{"formula": "Sc₄Se₃SCl₄", "sg": "Fmm2, #42", "xc": "PET-OMat-S+D3(BJ) (machine-learned potential)", "heat of formation [eV per atom]": -2.1}
{"formula": "Rh2Zn4GeSi", "sg": "P-6m2", "xc": "PBEsol", "heat of formation [eV per atom]": -0.4}
{"formula": "Zn₄CuGaAs", "sg": "P4/mmm, #123", "xc": "SevenNet-0 (machine-learned potential)", "heat of formation [eV per atom]": 0.0}
{"formula": "CaLu₂O₄", "sg": "Cmcm, #63", "xc": "r²SCAN", "heat of formation [eV per atom]": -3.6}
{"formula": "Al₃GaGeAs₂Se", "sg": "Cm, #8", "xc": "r²SCAN", "heat of formation [eV per atom]": -0.5}
{"formula": "PdAg₈", "sg": "I4/mmm, #139", "xc": "HSE06", "heat of formation [eV per atom]": 0.0}
{"formula": "Ti₂Ge", "sg": "I4/mmm, #139", "xc": "mBEEF", "remark": "doubtful: it includes the strain energy of another functional's geometry", "heat of formation [eV per atom]": -0.5}
{"formula": "Al₂S₂Se", "sg": "Cc, #9", "xc": "PBEsol+D3(BJ)", "heat of formation [eV per atom]": -1.0}
{"formula": "AuMgBi", "sg": "P3m1", "xc": "PBEsol", "heat of formation [eV per atom]": -0.2}
{"formula": "SbSe₅", "sg": "P2/m, #10", "xc": "r²SCAN", "heat of formation [eV per atom]": 0.0}
{"formula": "K₂HfCl₂I₄", "sg": "C2/m, #12", "xc": "SevenNet-0 (machine-learned potential)", "heat of formation [eV per atom]": -1.6}
{"formula": "MoSi2-type AlAu₂", "xc": "TPSS", "remark": "doubtful: it includes the strain energy of another functional's geometry", "heat of formation [eV per atom]": -0.3, "experiment": "AlAu2 (γ): formation enthalpy = -104.7 kJ/mol"}